DFT results

Calculations on LaPuNBr$_3$ (No. 12) with r2SCAN+rVV10 yield a m*$_{DOS}$ (electrons) of 22 m0, an effective density of states in the conduction band at 300 K of 2.5e+21 cm⁻³, an energy of the next same-spin conduction band above the lowest conduction band of 0.00 eV, a hole density-of-states effective mass of 21 m0, a N$_V$ (300 K) of 2.5e+21 cm⁻³ and a VB1–VB2 splitting in the spin channel of the VBM of 0.13 eV.
With r2SCAN+rVV10, we obtain for TlUBr$_6$ (No. 9) a m*$_{DOS}$ (electrons) of 8.9 m0, an effective density of states in the conduction band at 300 K of 6.7e+20 cm⁻³, an energy of the next same-spin conduction band above the lowest conduction band of 0.03 eV, a hole density-of-states effective mass of 22 m0, a N$_V$ (300 K) of 2.5e+21 cm⁻³ and a VB1–VB2 splitting in the spin channel of the VBM of 0.40 eV.
When Cu2S (phase not stated) is measured, the hole mass is 0.7 m_e (300 K). Calculations on Cu$_2$S (No. 224) with r2SCAN yield a m*$_{DOS}$ (electrons) of 0.47 m0, an effective density of states in the conduction band at 300 K of 8e+18 cm⁻³, an energy separation to the next conduction band of 0.00 eV, an effective mass of holes of 2.6 m0, a hole density-of-states effective mass of 6.3 m0 and a N$_V$ (300 K) of 4e+20 cm⁻³.
With r2SCAN+rVV10, we obtain for Ag(HF$_2$)$_2$ (No. 70) a m*$_{DOS}$ (electrons) of 15 m0, an effective density of states in the conduction band at 300 K of 1.5e+21 cm⁻³, an energy of the next same-spin conduction band above the lowest conduction band of 0.04 eV, an effective mass of holes of 11 m0, a hole density-of-states effective mass of 12 m0 and a N$_V$ (300 K) of 1e+21 cm⁻³.
Calculations on NiMnI$_4$ (No. 166) with r2SCAN+U+rVV10 yield a m*$_{DOS}$ (electrons) of 5.6 m0, an effective density of states in the conduction band at 300 K of 3.3e+20 cm⁻³, an energy of the next same-spin conduction band above the lowest conduction band of 0.07 eV, an opposite-spin CB edge relative to the overall CB minimum of 1.07 eV, an effective mass of holes of 1.6 m0 and a hole density-of-states effective mass of 2.3 m0.
Calculations on CaCuGe2O6 (C2/c) with r2SCAN yield a m*$_{DOS}$ (electrons) of 4.8 m0, an effective density of states in the conduction band at 300 K of 2.6e+20 cm⁻³, an energy of the next same-spin conduction band above the lowest conduction band of 0.00 eV, an opposite-spin CB edge relative to the overall CB minimum of 1.80 eV, an effective mass of holes of 6.4 m0 and a hole density-of-states effective mass of 4.1 m0.
With r2SCAN+U, we obtain for CrSnSbO$_6$ (No. 102) a m*$_{DOS}$ (electrons) of 0.35 m0, an effective density of states in the conduction band at 300 K of 5.1e+18 cm⁻³, an energy of the next same-spin conduction band above the lowest conduction band of 0.96 eV, an effective mass of holes of 15 m0, a hole density-of-states effective mass of 13 m0 and a N$_V$ (300 K) of 1.1e+21 cm⁻³.
With r2SCAN, we obtain for Cu2SiSeS2 (Imm2) a m*$_{DOS}$ (electrons) of 0.84 m0, an effective density of states in the conduction band at 300 K of 1.9e+19 cm⁻³, an energy separation to the next conduction band of 1.73 eV, an effective mass of holes of 0.85 m0, a hole density-of-states effective mass of 2.1 m0 and a N$_V$ (300 K) of 7.7e+19 cm⁻³.